PBEsol on r²SCAN geometries run on CdS [P63mc, hexagonal], extrinsic-type stacking fault on the (0001) plane (remark: not checked against measurements) finished: fault energy = 11.1 mJ/m²
LDA on r²SCAN geometries run on Hf [P63/mmc, hexagonal], (0001) I2 intrinsic stacking fault (remark: not checked against measurements) finished: fault energy = 336 mJ/m²
PBEsol on r²SCAN geometries run on AlSb [F-43m, cubic], APB on (110), at an electron carrier density n_e of 10×10^20 cm^-3 (remark: not checked against measurements) finished: fault energy = 363 mJ/m²
LDA on r²SCAN geometries run on Re [P63/mmc, hexagonal], I1-type BSF on (0001), 3% compressive strain normal to the plane, including the work done against the constant normal stress (remark: not checked against measurements) finished: fault energy = 65.6 mJ/m²